DFT results

crystal  system  theory  remark  result
Si2Cl6 adsorbed on Si-terminated CoSi2(111) precovered with 8.1 Cl per nm²  1.12 nm² cell  rev-vdW-DF2  the surface itself rearranges  net QTAIM charge on the adsorbate 0.01 e; Δφ on adsorption -0.01 eV; top harmonic vibrational frequency of the adsorbed species 595 cm⁻¹
acetylacetone (enol) adsorbed on bare Cu(110)  coverage 0.93 × 10¹⁴ cm⁻², molecular state  r²SCAN+rVV10  -  net atoms-in-molecules (Bader) charge on the adsorbate -0.37 e; ΔΦ -0.86 eV
NF3 adsorbed on θ-TaN(0001), with a full layer of NH in the places of the next N  coverage 1.12 per nm², intact  r²SCAN+rVV10  an idealized termination; at best metastable, as a reacted form is lower in r2SCAN+rVV10  net atoms-in-molecules (Bader) charge on the adsorbate -0.02 e; ΔΦ -0.11 eV
CH2CHCH2 adsorbed on the N/Ti termination of TiN(100)  -  rev-vdW-DF2  -  net QTAIM charge on the adsorbate -0.55 e; Δφ on adsorption at 1.07 nm² per adsorbate 0.36 eV; top harmonic vibrational frequency of the adsorbed species 3088 cm⁻¹
NiHCl adsorbate on Ni2Al3(10-11), Al-terminated  -  rev-vdW-DF2  -  net QTAIM charge on the adsorbate -2.62 e; Δφ on adsorption at 1.21 nm² per adsorbate 0.45 eV; top harmonic vibrational frequency of the adsorbed species 1390 cm⁻¹
SiH3SiHSiH3 adsorbed on Ni/Si-terminated NiSi(111) precovered with 1.9 Me-amd per nm²  1.54 nm² cell, Me-amd: N,N'-dimethylacetamidinate  rev-vdW-DF2  the layer rearranges into a higher form than its reference, and a lower one may exist; the search may have missed a lower arrangement of the layer  net QTAIM charge on the adsorbate -0.25 e; Δφ on adsorption 0.02 eV; top harmonic vibrational frequency of the adsorbed species 2137 cm⁻¹
AlCl3* on Al/Ir-terminated IrAl(110) precovered with 2.9 PF3/nm²  slab cell with a surface area of 1.02 nm²  rev-vdW-DF2  -  net QTAIM charge on the adsorbate -0.17 e; Δφ on adsorption 0.43 eV; top harmonic vibrational frequency of the adsorbed species 510 cm⁻¹
I adatom on Ir(111) already carrying 11.6 F atoms/nm²  slab cell with a surface area of 1.03 nm²  rev-vdW-DF2  -  net QTAIM charge on the adsorbate 0.40 e; Δφ on adsorption -0.72 eV; top harmonic vibrational frequency of the adsorbed species 151 cm⁻¹
SiH3SiH2SiH2 adsorbed on Si-terminated MnP-type RhSi(011) (axes b < a < c) precovered with 4.4 CH2CHCH2 per nm²  slab cell with a surface area of 1.58 nm²  rev-vdW-DF2  a bond is so stretched that an adsorbate may be little more than its pieces; the layer rearranges into a higher form than its reference, and a lower one may exist  net QTAIM charge on the adsorbate 0.44 e; Δφ on adsorption -0.12 eV; top harmonic vibrational frequency of the adsorbed species 2151 cm⁻¹
CF adsorbed on Ru(0001) precovered with 3.9 O per nm²  1.02 nm² cell  rev-vdW-DF2  -  net QTAIM charge on the adsorbate -0.50 e; Δφ on adsorption 0.26 eV; top harmonic vibrational frequency of the adsorbed species 1102 cm⁻¹
NbCl5 adsorbed on Si-terminated NbSi2(10-12) precovered with 9.8 H per nm²  slab cell with a surface area of 1.53 nm²  rev-vdW-DF2  the surface itself rearranges; the layer rearranges into a higher form than its reference, and a lower one may exist  net QTAIM charge on the adsorbate -1.32 e; Δφ on adsorption 0.77 eV; top harmonic vibrational frequency of the adsorbed species 347 cm⁻¹
MoF5 adsorbed on Si-terminated tetragonal MoSi2(112) precovered with 3.2 N(CH3)2 per nm²  1.24 nm² cell  rev-vdW-DF2  an adsorbed state may be short-lived; it may split as it lands  net QTAIM charge on the adsorbate -1.94 e; Δφ on adsorption 0.60 eV; top harmonic vibrational frequency of the adsorbed species 604 cm⁻¹
AlH(CH3) adsorbate on the CoAl(110) slab with mixed Al–Co termination and a pre-existing Al adlayer of 14.3 atoms/nm²  slab cell with a surface area of 0.91 nm²  rev-vdW-DF2  -  net QTAIM charge on the adsorbate -0.39 e; Δφ on adsorption 0.03 eV; top harmonic vibrational frequency of the adsorbed species 3022 cm⁻¹
CH3CHOH adsorbed on Rh(111) precovered with 3.0 CH2CHCH2 per nm²  1.01 nm² cell  rev-vdW-DF2  -  net QTAIM charge on the adsorbate -0.11 e; Δφ on adsorption 0.19 eV; top harmonic vibrational frequency of the adsorbed species 3311 cm⁻¹
C2H2 adsorbed on Si-terminated NiSi2(111) precovered with 7.8 O per nm²  1.15 nm² cell  rev-vdW-DF2  the surface itself rearranges; the layer rearranges into a lower form than its reference; an adsorbed state may be short-lived; the layer has a lower arrangement that the search missed; the search may have missed a lower arrangement of the layer; may include a further rebuilding of the surface  net QTAIM charge on the adsorbate -1.31 e; Δφ on adsorption -0.27 eV; top harmonic vibrational frequency of the adsorbed species 3008 cm⁻¹
NO adsorbed on Si(110)-(1×1)-H with monolayer H termination of the top Si atoms  coverage 0.80 × 10¹⁴ cm⁻², molecular state  r²SCAN+rVV10  at best metastable, as a reacted form is lower in r2SCAN+rVV10  net atoms-in-molecules (Bader) charge on the adsorbate -0.02 e; vacuum level shift upon adsorption -0.02 eV; adsorbate magnetic moment, Hirshfeld spin analysis, magnitude 0.97 Bohr magnetons